Simulation summary

Compound & Theory & Remark & Result \\
\hline
β-MoTe$_{2}$ (001)/cubic CdSe (110) & r²SCAN+rVV10 & this method failed a lab check: work of separation & work of separation 0.23 J/m² \\
film of Pd (111) on zircon-type ZrSiO$_{4}$ (101) & r²SCAN+rVV10 & this method failed a lab check: a work of adhesion's change between two substrates & work of separation 1.24 J/m²; work of adhesion (at most twice the metal's surface energy) 1.24 J/m²; contact angle 110 degrees \\
β-Al$_{1.5}$In$_{0.5}$O$_{3}$/β-Ga$_{2}$O$_{3}$ heterostructure, strained to β-Al$_{1.5}$In$_{0.5}$O$_{3}$ (001) & a dielectric-dependent hybrid + SOC & - & electron barrier from the first layer into the second -0.811 eV; calculated first layer's gap 6.105 eV; calculated second layer's gap 5.037 eV \\
tetragonal CuBSe$_{2}$ (101)/tetragonal HfO$_{2}$ (100) junction & r²SCAN+rVV10 with HSE06 band edges & - & valence offset (film less substrate) 3.01 eV; conduction offset (film less substrate) -0.95 eV \\
PbFCl-type LaSF (001)/orthorhombic Zn$_{2}$SnO$_{4}$ (010) [spinel (110)] junction & r²SCAN+rVV10 with HSE06 band edges & - & valence offset (film less substrate) 0.80 eV; conduction offset (film less substrate) 0.34 eV \\
cubic PbSe (111)/hexagonal Li$_{3}$P (10-10) & r²SCAN+rVV10 & - & work of separation 0.70 J/m²; shortest distance across 2.59 Å; interface dipole 1.23 eV \\
Fm-3m Cu(110) on F-43m BeSe(110) & r²SCAN+rVV10 with HSE06 band edges & this method failed a lab check: a barrier's change between two metals on one substrate & electron barrier 1.55 eV; hole barrier 1.78 eV \\
Nb$_{3}$Rh deposited on Si (001) & r²SCAN & - & interface energy -0.25 J/m² \\
ScZn deposited on AlN (10-10) & r²SCAN & - & interface energy 0.82 J/m² \\
hexagonal Sc$_{2}$O$_{2}$S (0001)/orthorhombic LaYO$_{3}$ (110) & r²SCAN+rVV10 & - & work of separation 0.95 J/m²; shortest distance across 1.97 Å; interface dipole 2.18 eV \\
a-GeO$_{2}$/1L MoSe$_{2}$ & r²SCAN with hybrid band edges & a learned potential made the glass; this method failed its lab check & electron barrier 0.182 eV; hole barrier 4.664 eV \\
Nb deposited on CdSe (000-1) & r²SCAN & - & interface energy 0.06 J/m² \\
zinc-blende ZnTe (110)/cubic GaSb (110) & r²SCAN+rVV10 & - & work of separation 1.07 J/m²; shortest distance across 2.60 Å; interface dipole 0.03 eV \\
Sb deposited on GaN (0001) & r²SCAN with HSE06 band edges & this method failed its lab check & electron barrier 0.46 eV; hole barrier 2.70 eV \\
Co$_{3}$In/a-Al$_{2}$O$_{3}$ & r²SCAN & a learned potential made the glass & work function of the parted electrode 4.246 eV; unrelaxed work of separation 0.636 J/m² \\
orthorhombic Bi$_{2}$SiO$_{5}$ (100)/trigonal Si$_{3}$N$_{4}$ (10-10) junction & r²SCAN+rVV10 with HSE06 band edges & - & valence offset (film less substrate) -0.74 eV \\